Computed values

According to PET-OMat-S (machine-learned potential), MgIrGa (space group I4mm) (+2% equibiaxial strain in (001), other strain components zero) has a lowest zone-center optical phonon frequency (negative if imaginary) of 144.1 cm^-1.